DFT results

When ordered Sc$_{0.5}$In$_{0.5}$N (space group Pmm2, #25) is calculated with GGA-PBE (remark: doubtful), the hole mass (harmonic mean over directions) is 0.491 m_e.
We ran GGA-PBEsol on a sheet of WSSe (+1% uniaxial strain along a shortest lattice vector) and found that its hole mass (harmonic mean over directions) is 0.419 m_e, its energy relative to the unstrained cell is 1.066 meV/atom and its uniaxial stress, positive in tension is 1.316 N/m.